Calculated properties

| formula | symmetry | system | theory | E_surf [J m-2] |
|---|---|---|---|---|
| Al4InSb5 | Imm2 | (110) surface | r2SCAN+rVV10 | 0.84 |
| POBr3 | Pnma | (100) surface | r2SCAN+rVV10 | 0.18 |
| Y2S | P4/nmm | (111) surface | r²SCAN | 1.01 |
| SnAlMo3Nb3 | R3 | (10-10) surface | r²SCAN | 2.47 |